bare copper(111), bis(cyclopentadienyl)dimethylhafnium adsorbed on a full inhibitor layer of acetic acid (bound by AcOH → C2H3O2* + ½ H2; 6.7 per nm²), 1.48 nm² of surface per supercell
functional: transition-state theory on optB88-vdW//r²SCAN+rVV10
remark: not checked against measurements; with estimated vibrations
log10 of the rate constant of molecular desorption in s⁻¹ (150 °C): 12.1

amorphous Si3N4 with surface densities of 4.3 NH2 and 4.3 NH per nm², reaction N-H* + Hf(NMe2)4 → N-Hf(NMe2)3* + HNMe2 (Hf(NMe2)4 = tetrakis(dimethylamido)hafnium) at a full inhibitor layer of pinacolborane (bound by HBpin + H* → BC6H12O2* + H2; 1.7 per nm²), in-plane cell area 1.16 nm², pressure of the gas 10 Pa
functional: transition-state theory on ωB97M-V//r²SCAN+rVV10
remark: not checked against measurements; its edge-sharing tetrahedra may be unusually reactive; one patch of a glass that a learned potential made; the slab has a lower form; with estimated vibrations
Arrhenius activation energy of the reaction from the adsorbed state (250 °C): 1.23 eV
log10 of the rate constant of the reaction from the adsorbed state in s⁻¹ (250 °C): -4.9
log10 of the reverse rate constant in s⁻¹ (250 °C): 10.1
log10 of the reaction probability per collision (250 °C): -15.6

TiN (100), bare, (ethylcyclopentadienyl)(pyrrolyl)ruthenium adsorbed, 1.16 nm² of surface per supercell
functional: r²SCAN+rVV10
remark: a lower, reacted state exists
shortest distance from the molecule's N to the surface's Ti: 2.24 Å
net Bader charge of the adsorbed molecule: -0.11 e

bare ruthenium(0001), reaction Ru(tmm)(CO)3 → Ru(tmm)(CO)3* (between the inhibitors; Ru(tmm)(CO)3 = tricarbonyl(trimethylenemethane)ruthenium) at a full inhibitor layer of (tert-butyl)(dimethylamino)dimethylsilane (bound by SiMe2(tBu)(NMe2) → SiC8H20N* + ½ H2; 1.9 per nm²), in-plane cell area 1.57 nm², pressure of the gas 10 Pa
functional: transition-state theory on optB88-vdW//r²SCAN+rVV10
remark: not checked against measurements; from a constrained structure, not a true saddle; the inhibitors move aside, over an unknown barrier; the top may be a constrained point on the way into the layer; with estimated vibrations
log10 of the rate constant of the reaction from the adsorbed state in s⁻¹ (250 °C): -1.3

amorphous HfO2 with no terminating surface groups, reaction Ru(dmbd)(CO)3 → Ru(dmbd)(CO)2* + CO (Ru(dmbd)(CO)3 = tricarbonyl(2,3-dimethylbutadiene)ruthenium), 1.19 nm² of surface per supercell
functional: HSE06-D3(BJ)//r²SCAN+rVV10
remark: r2SCAN+rVV10 missed its lab check on barriers; a lower path may exist; one patch of a glass that a learned potential made
activation barrier (from the adsorbed state): 1.39 eV
transition-state energy (relative to the separated reactants): 0.03 eV

amorphous Al2O3 with 7.2 OH per nm², WOCl4 adsorbed on a full inhibitor layer of (dimethylamino)trimethylsilane (bound by SiMe3(NMe2) + H* → SiC3H9* + C2H7N; 2.7 per nm²), less one molecule per cell,, 1.11 nm² cell
functional: transition-state theory on r²SCAN+rVV10
remark: not checked against measurements; one patch of a glass that a learned potential made; the adsorbed precursor has a lower state, perhaps behind a barrier; the slab has a lower form; with estimated vibrations
Arrhenius activation energy of molecular desorption (400 °C): 1.34 eV
log10 of the prefactor of molecular desorption in s⁻¹ (400 °C): 17.7
log10 of the rate constant of molecular desorption in s⁻¹ (250 °C): 4.8
log10 of the rate constant of molecular desorption in s⁻¹ (400 °C): 7.7
log10 of the rate constant of molecular desorption in s⁻¹ (550 °C): 9.5

O-precovered W(110) (θ = 0.5 ML, threefold hollows, 2×1 structure), reaction Ru(EtCp)2 → C14H17Ru* + H* (by C-H scission, on the surface's metal atoms; Ru(EtCp)2 = bis(ethylcyclopentadienyl)ruthenium) at a full inhibitor layer of (dimethylamino)trimethylsilane (bound by SiMe3(NMe2) → SiC3H9* + C2H6N*; 1.2 per nm²), less one molecule per cell,, 1.70 nm² of surface per supercell
functional: r²SCAN+rVV10
Bader charge of the reacting C atom at the transition state: -0.39 e
Bader charge of the reacting H atom at the transition state: -0.14 e

bare C54-TiSi2(001), MoO2Cl2 adsorbed on a full inhibitor layer of butylphosphonic acid (bound by BuPO3H2 → PC4H10O3* + H*; 3.8 per nm²), less one molecule per cell,, 1.57 nm² cell
functional: r²SCAN+rVV10
remark: not checked against measurements; includes a rearrangement of the surface; the slab has a lower form
molecular adsorption energy (negative if bound): -1.57 eV

native oxide of Co metal (wurtzite CoO(0001) model, 5.7 bridging OH groups per nm²), MoO2Cl2 adsorbed on a full inhibitor layer of aniline (bound by aniline + OH* → C6H6N* + H2O; 3.6 per nm²), in-plane cell area 1.40 nm², pressure of the gas 10 Pa
functional: transition-state theory on HSE06-D3(BJ)//r²SCAN+rVV10
remark: not checked against measurements; with estimated vibrations
log10 of the equilibrium fractional coverage by the intact molecule, ignoring reactions (400 °C): -0.1

bare rhodium(111), reaction Ru(tmm)(CO)3 → C7H5O3Ru* + H* (by C-H scission; Ru(tmm)(CO)3 = tricarbonyl(trimethylenemethane)ruthenium) at a full inhibitor layer of (dimethylamino)trimethylsilane (bound by SiMe3(NMe2) → SiC5H14N* + ½ H2; 2.0 per nm²), less one molecule per cell,, in-plane cell area 0.99 nm², pressure of the gas 10 Pa
functional: transition-state theory on rev-vdW-DF2//r²SCAN+rVV10
remark: not checked against measurements; assumes that the H is carried off; crowded by its periodic images; its electronic state is in doubt; r2SCAN+rVV10's magnetism here may be an artefact; with estimated vibrations
log10 of the net rate per site in s⁻¹, ignoring competing reactions (150 °C): 4.2
log10 of the net rate per site in s⁻¹, ignoring competing reactions (250 °C): 4.2
log10 of the net rate per site in s⁻¹, ignoring competing reactions (350 °C): 4.1

bare TiC(100), reaction RuCp2 → Ru(C5H5)* + C5H5* (RuCp2 = bis(cyclopentadienyl)ruthenium), 1.21 nm² cell
functional: optB88-vdW//r²SCAN+rVV10
remark: r2SCAN+rVV10 missed its lab check on barriers; a lower path may exist; a structure isn't fully relaxed; the path was followed in a higher electronic state
activation barrier (from the adsorbed state): 2.03 eV
transition-state energy (relative to the separated reactants): 1.33 eV

OH-terminated amorphous SiO2 (4.1 OH nm⁻²), reaction O-H* + Ru(EtCp)2 → O-Ru(EtCp)* + EtCpH (Ru(EtCp)2 = bis(ethylcyclopentadienyl)ruthenium) at a full inhibitor layer of trimethoxy(propyl)silane (bound by Si(nPr)(OMe)3 + H* → SiC5H13O2* + CH4O; 2.8 per nm²), less one molecule per cell,, in-plane cell area 1.45 nm², pressure of the gas 10 Pa
functional: transition-state theory on HSE06-D3(BJ)//r²SCAN+rVV10
remark: not checked against measurements; one patch of a glass that a learned potential made; the slab has a lower form; with estimated vibrations
log10 of the rate constant of desorption of the gaseous product in s⁻¹ (250 °C): 10.5

bare cubic-phase TaN(100) with a distortion, reaction SiMe3(NMe2) → SiMe3* + NMe2* (SiMe3(NMe2) = (dimethylamino)trimethylsilane), 1.54 nm² of surface per supercell
functional: r²SCAN+rVV10
remark: the ideal slab's distortion is peculiar to this cell; the saddle may be that of another motion
Si-N distance at the transition state (a bond that the reaction breaks): 1.94 Å
lower bound on the transition state's imaginary frequency: 70 cm-1

OH-terminated a-MoO3 (4.1 OH/nm²) as a model for molybdenum native oxide, H2 adsorbed on a full inhibitor layer of bis(dimethylamino)dimethylsilane (bound by SiMe2(NMe2)2 + H* → SiC4H12N* + C2H7N; 2.0 per nm²), 1.46 nm² of surface per supercell
functional: rev-vdW-DF2//r²SCAN+rVV10
remark: r2SCAN+rVV10 missed its lab check on layers' densities and losses; one patch of a glass that a learned potential made
molecular adsorption energy (negative if bound): -0.13 eV

bare Co(0001) as against amorphous SiO2 with 4.1 × 10¹⁴ OH/cm², initial uptake of dichlorobis(cyclopentadienyl)hafnium with no inhibitor, P_prec = 10 Pa
functional: transition-state theory on r²SCAN+rVV10 (no better than guessing on published processes)
remark: this method missed its lab check on sticking probabilities; first steps on ideal surfaces, not a film's selectivity; one patch of a glass that a learned potential made; the limits are for a further step that takes 1 s or no time; the reference surface relaxed to a lower form; the slab has a lower form; this approach missed its lab check on selectivity; uptake on Co(0001) may be too high; uptake on SiO2 may be too low
lower limit of log10 of the uptake rate on Co(0001) over that on SiO2 (150 °C): 0.0
upper limit of log10 of the uptake rate on Co(0001) over that on SiO2 (150 °C): 2.0

H/Si0.5Ge0.5(100)-(2×1) (two H per dimer, one on each atom), reaction Si-H* + MoOCl4 → Si-(MoOCl4·H)*, 1.22 nm² of surface per supercell
functional: r²SCAN+rVV10
remark: not checked against measurements; one random arrangement of the alloy
reaction energy (from the separated reactants to the adsorbed products): -0.52 eV

Si(110), with one H on each top Si atom, bis(cyclopentadienyl)ruthenium adsorbed, 1.25 nm² cell
functional: ωB97M-V//r²SCAN+rVV10
remark: not checked against measurements
molecular adsorption energy (negative if bound): -0.51 eV

amorphous RuO2 film on Ru(0001) bearing 3.8 OH/nm² (model of the native oxide on Ru), H2O adsorbed on a full inhibitor layer of aniline (bound by aniline + OH* → C6H6N* + H2O; 3.8 per nm²), 1.57 nm² of surface per supercell
functional: r²SCAN+rVV10
remark: its electronic state is in doubt; one patch of a glass that a learned potential made
shortest distance from the molecule's O to the surface's Ru: 2.21 Å
shortest distance from the molecule's H to the surface's O: 1.48 Å
shortest distance from the molecule's O to the surface's H: 2.20 Å
elongation of the molecule's most stretched O-H bond on adsorption: 7 %
net Bader charge of the adsorbed molecule: 0.07 e

amorphous TiO2 with 4.1 OH per nm², reaction O-[C3H9Si]* + TiCl4 → O-TiCl3* + [C3H9Si]Cl at a full inhibitor layer of (dimethylamino)trimethylsilane (bound by SiMe3(NMe2) + H* → SiC3H9* + C2H7N; 3.4 per nm²), less one molecule per cell,, 1.46 nm² cell
functional: r²SCAN+rVV10
remark: one patch of a glass that a learned potential made
Bader charge of the reacting O atom at the transition state: -1.19 e
Bader charge of the reacting Si atom at the transition state: 2.92 e
Bader charge of the reacting Ti atom at the transition state: 2.17 e
Bader charge of the reacting Cl atom at the transition state: -0.68 e

AlN(0001), with NH2 on three in four of the top Al atoms and NH3 on the rest, carrying the product of Ru(PhEt)(Et-chd) → Ru(PhEt)* + Et-chd, reaction Ru(PhEt)* + H2 → RuH(PhEt·H)*, 1.00 nm² cell
functional: rev-vdW-DF2//r²SCAN+rVV10
remark: not checked against measurements; a higher saddle may lie on the way; a lower path may exist; a structure isn't fully relaxed; includes a rearrangement of the surface; the polar slab has an unscreened field; the precursor's own reaction is doubtful
activation barrier (from the adsorbed state): 0.95 eV

bare Ir(111), Mo(CO)6 adsorbed, 1.02 nm² cell
functional: r²SCAN+rVV10
shortest distance from the molecule's O to the surface's Ir: 3.08 Å
net Bader charge of the adsorbed molecule: -0.05 e

bare Co(0001), reaction [C4H9S]* + CoCp2 → C5H5* + [C4H9S]Co(C5H5) (CoCp2 = bis(cyclopentadienyl)cobalt) at a full inhibitor layer of butanethiol (bound by BuSH → C4H9S* + ½ H2; 6.1 per nm²), 1.47 nm² cell, gas at 10 Pa
functional: transition-state theory on optB88-vdW//r²SCAN+rVV10
remark: not checked against measurements; a structure isn't fully relaxed; an inhibitor lifts off the surface, over an unknown barrier; from a constrained structure, not a true saddle; its electronic state is in doubt; the final products' energy is unknown; with estimated vibrations
log10 of the net rate per site in s⁻¹, ignoring competing reactions (150 °C): -52.7
log10 of the net rate per site in s⁻¹, ignoring competing reactions (250 °C): -42.8
log10 of the net rate per site in s⁻¹, ignoring competing reactions (350 °C): -36.2

Cu2O(100) surface bearing 5.6 bridging OH groups per nm², representing the native oxide of copper, reaction [C2H5O]* + HfCl4 → Cl* + [C2H5O]HfCl3 at a full inhibitor layer of ethanol (bound by EtOH + OH* → C2H5O* + H2O; 5.6 per nm²), less one molecule per cell,, in-plane cell area 1.43 nm², pressure of the gas 10 Pa
functional: transition-state theory on optB88-vdW//r²SCAN+rVV10
remark: not checked against measurements; from a constrained structure, not a true saddle; in the adsorbed product the ligand only bridges to the surface; other bonds change too; the top may be a constrained point on the way into the layer; with estimated vibrations
log10 of the net rate per site in s⁻¹, ignoring competing reactions (150 °C): -0.2
log10 of the net rate per site in s⁻¹, ignoring competing reactions (250 °C): -0.2
log10 of the net rate per site in s⁻¹, ignoring competing reactions (350 °C): -0.3

bare NiAl(110), reaction HfCp(NMe2)3 → C11H22HfN3* + H* (by C-H scission; HfCp(NMe2)3 = (cyclopentadienyl)tris(dimethylamido)hafnium), 0.92 nm² cell, gas at 10 Pa
functional: transition-state theory on rev-vdW-DF2//r²SCAN+rVV10
remark: this method missed its lab check on sticking probabilities; crowded by its periodic images
Arrhenius activation energy of the reaction from the adsorbed state (250 °C): 1.09 eV
log10 of the rate constant of the reaction from the adsorbed state in s⁻¹ (250 °C): 4.9